First-principles data

- Sc2BaSnO6 [R3]: MACE-MPA-0 (machine-learned potential) VRH shear modulus G 57.83 GPa, Young's modulus (Voigt–Reuss–Hill average) 150.2 GPa, single-crystal elastic constant C11 236.7 GPa, single-crystal elastic constant C12 92.24 GPa, single-crystal elastic constant C13 72.36 GPa, single-crystal elastic constant C33 185.9 GPa
- In3AlAs2Sb2 [Pmm2, #25]: DFT-PBEsol VRH shear modulus G 24.45 GPa, Young's modulus (Voigt–Reuss–Hill average) 63.25 GPa, isotropic Poisson ratio (VRH) 0.294, empirically estimated Vickers hardness 3.692 GPa, longitudinal sound velocity vl (polycrystalline) 3.968 km/s, transverse elastic wave velocity in the polycrystal 2.145 km/s
- TaRhPtPd [I-4m2, #119]: SevenNet-0 (machine-learned potential) VRH shear modulus G 49.95 GPa, Young's modulus (Voigt–Reuss–Hill average) 139.9 GPa, single-crystal elastic constant C11 269.3 GPa, single-crystal elastic constant C12 230.9 GPa, single-crystal elastic constant C13 199.8 GPa, single-crystal elastic constant C33 309.7 GPa
- Zn2CdHgS3Se [Pm, #6]: SevenNet-l3i5 (machine-learned potential) VRH shear modulus G 18.45 GPa, Young's modulus (Voigt–Reuss–Hill average) 49.83 GPa, highest phonon frequency at q = 0 for the cell used in the calculation 280.6 cm^-1, energy relative to the composition-weighted average of Cd3HgS3Se and Zn3HgS3Se in their Pm forms -4.951 meV atom⁻¹, isotropic Poisson ratio (VRH) 0.350, longitudinal sound velocity vl (polycrystalline) 3.875 km/s
- InAl7N5AsP2 [Pm, #6]: DFT-PBEsol VRH shear modulus G 55.38 GPa, Young's modulus (Voigt–Reuss–Hill average) 143.9 GPa, highest phonon frequency at q = 0 for the cell used in the calculation 713.2 cm^-1, energy relative to the composition-weighted average of InAl7N5P3 and InAl7N5As3 in their Pm forms -4.620 meV atom⁻¹, isotropic Poisson ratio (VRH) 0.299, empirically estimated Vickers hardness 8.363 GPa
- Ba2ScO3Cl [P4/nmm]: MACE-MPA-0 (machine-learned potential) VRH shear modulus G 34.38 GPa, Young's modulus (Voigt–Reuss–Hill average) 87.20 GPa, single-crystal elastic constant C11 115.3 GPa, single-crystal elastic constant C12 57.61 GPa, single-crystal elastic constant C13 36.51 GPa, single-crystal elastic constant C33 85.66 GPa
- Sn2Ge9Pb [P3m1, #156]: SevenNet-0 (machine-learned potential) VRH shear modulus G 11.04 GPa, Young's modulus (Voigt–Reuss–Hill average) 30.40 GPa, single-crystal elastic constant C11 55.07 GPa, single-crystal elastic constant C12 33.76 GPa, single-crystal elastic constant C13 33.57 GPa, single-crystal elastic constant C33 59.89 GPa
- Ag2GaBTeSe3 [P1]: PET-OMAD-S+D3(BJ) (machine-learned potential) VRH shear modulus G 21.06 GPa, Young's modulus (Voigt–Reuss–Hill average) 56.54 GPa, highest phonon frequency at q = 0 for the cell used in the calculation 576.4 cm^-1, energy relative to the composition-weighted average of Ag2GaBSe4 and Ag2GaBTe4 in their I-4 forms 0.628 meV atom⁻¹, isotropic Poisson ratio (VRH) 0.343, longitudinal sound velocity vl (polycrystalline) 3.712 km/s
- CaCuPN [P4/nmm, #129]: MACE-MPA-0 (machine-learned potential) VRH shear modulus G 51.32 GPa, Young's modulus (Voigt–Reuss–Hill average) 130.8 GPa, single-crystal elastic constant C11 153.8 GPa, single-crystal elastic constant C12 40.41 GPa, single-crystal elastic constant C13 77.56 GPa, single-crystal elastic constant C33 193.1 GPa
- In3GaN2As2 [Cm]: PET-MAD-S 1.6+D3(BJ) (machine-learned potential) VRH shear modulus G 39.08 GPa, Young's modulus (Voigt–Reuss–Hill average) 102.7 GPa, isotropic Poisson ratio (VRH) 0.314, empirically estimated Vickers hardness 5.900 GPa, longitudinal sound velocity vl (polycrystalline) 4.792 km/s, transverse elastic wave velocity in the polycrystal 2.497 km/s
- Y3SbS2 [Immm, #71]: MACE-MPA-0 (machine-learned potential) VRH shear modulus G 40.87 GPa, Young's modulus (Voigt–Reuss–Hill average) 103.6 GPa, isotropic Poisson ratio (VRH) 0.268, longitudinal sound velocity vl (polycrystalline) 4.979 km/s, transverse elastic wave velocity in the polycrystal 2.805 km/s, Debye temperature from elastic wave velocities 321.6 K
- SrCa3Hg2Ge2 [P-4m2, #115]: MACE-MPA-0 (machine-learned potential) VRH shear modulus G 25.08 GPa, Young's modulus (Voigt–Reuss–Hill average) 61.26 GPa, highest phonon frequency at q = 0 for the cell used in the calculation 169.4 cm^-1, isotropic Poisson ratio (VRH) 0.221, longitudinal sound velocity vl (polycrystalline) 3.468 km/s, transverse elastic wave velocity in the polycrystal 2.074 km/s